First-principles data

Compound; System; Functional; Remark; Molecular ΔE_ads (negative for binding) [eV]
amorphous Al₂O₃ with 7.2 OH/nm²; iodoethane adsorbed, 1.11 nm² periodic slab model; r2SCAN+rVV10; "not checked against measurements; one patch of a glass that a learned potential made; the slab has a lower form"; -0.66
clean Ru(0001); "tetrakis(dimethylamido)titanium adsorbed on a full inhibitor layer of bis(dimethylamino)dimethylsilane (bound by SiMe2(NMe2)2 → SiC6H17N2* + ½ H2; 1.9 per nm²), less one molecule per cell,, 1.57 nm² periodic slab model"; rev-vdW-DF2//r2SCAN+rVV10; "not checked against measurements; it binds more strongly between the inhibitors"; -1.00
bare TiN(100) surface; "MoO2Cl2 adsorbed on a full inhibitor layer of ethanol (bound by EtOH → C2H5O* + ½ H2; 6.7 per nm²), 1.78 nm² periodic slab model"; r2SCAN+rVV10; "not checked against measurements; its electronic state is in doubt; the adsorbed precursor is ionized, so this holds only at about one per cell"; -0.67
clean Cu(111); "tetraisopropoxohafnium adsorbed on a full inhibitor layer of acetylacetone (enol) (bound by Hacac → C5H7O2* + ½ H2; 2.7 per nm²), less one molecule per cell,, 1.48 nm² periodic slab model"; r2SCAN+rVV10; not checked against measurements; -1.09
clean W(110); "MoCl5 adsorbed on a full inhibitor layer of isopropanol (bound by iPrOH → C3H7O* + ½ H2; 4.0 per nm²), 1.48 nm² periodic slab model"; rev-vdW-DF2//r2SCAN+rVV10; "not checked against measurements; the inhibitors move aside, over an unknown barrier"; -4.23
amorphous SiO₂ with 4.1 OH/nm²; "bis(cyclopentadienyl)dimethylhafnium adsorbed on a full inhibitor layer of trimethoxy(propyl)silane (bound by Si(nPr)(OMe)3 + H* → SiC5H13O2* + CH4O; 2.8 per nm²), 1.45 nm² periodic slab model"; r2SCAN+rVV10; "not checked against measurements; one patch of a glass that a learned potential made; the slab has a lower form"; -0.59
Cl-passivated Si(100)-2×1 with each dimer atom bonded to one Cl; SiHCl3 adsorbed, 1.18 nm² periodic slab model; r2SCAN+rVV10; not checked against measurements; -0.27
clean Mo(110); "MoO2Cl2 adsorbed on a full inhibitor layer of methoxytrimethylsilane (bound by SiMe3(OMe) → SiC4H11O* + ½ H2; 2.6 per nm²), less one molecule per cell,, 1.54 nm² periodic slab model"; optB88-vdW//r2SCAN+rVV10; not checked against measurements; -5.11
amorphous HfO₂ with 6.7 OH/nm²; "(cyclopentadienyl)tris(dimethylamido)hafnium adsorbed on a full inhibitor layer of benzenethiol (bound by PhSH + OH* → C6H5S* + H2O; 4.2 per nm²), 1.19 nm² periodic slab model"; HSE06-D3(BJ)//r2SCAN+rVV10; "not checked against measurements; one patch of a glass that a learned potential made"; -0.89
amorphous Si₃N₄ with surface densities of 4.3 NH₂ and 4.3 NH per nm²; "(1-ethyl-1,4-cyclohexadiene)(ethylbenzene)ruthenium adsorbed on a full inhibitor layer of acetylacetone (enol) (bound by Hacac + NH2* → C5H7O2* + NH3; 3.4 per nm²), less one molecule per cell,, 1.16 nm² periodic slab model"; HSE06-D3(BJ)//r2SCAN+rVV10; "not checked against measurements; one patch of a glass that a learned potential made; the slab has a lower form"; -0.84
2×1 reconstruction of the Si₀.₅Ge₀.₅ (100) surface terminated with one chlorine per dimerized atom; methylsilane adsorbed, 1.22 nm² periodic slab model; rev-vdW-DF2//r2SCAN+rVV10; "not checked against measurements; one random arrangement of the alloy"; -0.18
hydroxylated monoclinic ZrO2(-111), with 4.5 bridging OH per nm²; "tricarbonyl(trimethylenemethane)ruthenium adsorbed on a full inhibitor layer of (dimethylamino)trimethylsilane (bound by SiMe3(NMe2) + H* → SiC3H9* + C2H7N; 3.0 per nm²), less one molecule per cell,, 1.33 nm² cell"; ωB97M-V//r2SCAN+rVV10; not checked against measurements; -0.86